{"formula": "Al on Hf's site in a stack of amorphous HfO2 between TiN(001) electrodes", "case": "5.2 Å from the electrode's outer plane at interface 1, in the amorphous HfO2, at a site bonded to 6 O, 8.6×10¹³ per cm²", "xc": "r2SCAN", "remark": "one site in one model", "charge state at the electrode's Fermi level [e]": -1, "number of Bader electrons that the electrode gains from the defect": -0.44, "Bader charge of the Al atom [e]": 2.59, "length of the Al atom's shortest bond, to O [Å]": 1.830}